When AlCoCr₄S₈ in F4̄3m is calculated with r2SCAN, the bulk-to-shear modulus ratio is 2.22, the longitudinal wave velocity is 6.45 km s⁻¹, the transverse wave speed cT is 3.42 km s⁻¹, the average sound velocity is 3.82 km s⁻¹, the characteristic Debye temperature Θ is 438 K and the κph,min is 1.1 W/m-K.